unimolecular rate theory on PBE0-D3(BJ) gives gaseous CH3CHNCH3 (10 Pa in 100 Pa N<sub>2</sub>) (remark: the same calculation in ωB97M-V missed its lab check on main-group rates; faster routes may be missing) a log10 of an upper bound on the total one-step unimolecular decomposition rate in s⁻¹ at 100 °C of -24.0, a log10 of an upper bound on the total one-step unimolecular decomposition rate in s⁻¹ at 200 °C of -15.0, a log10 of an upper bound on the total one-step unimolecular decomposition rate in s⁻¹ at 300 °C of -9.2, a log10 of an upper bound on the total one-step unimolecular decomposition rate in s⁻¹ at 400 °C of -5.2 and a T(k<sub>tot</sub>,upper = 0.01 s⁻¹) for one-step unimolecular decomposition of 520 °C.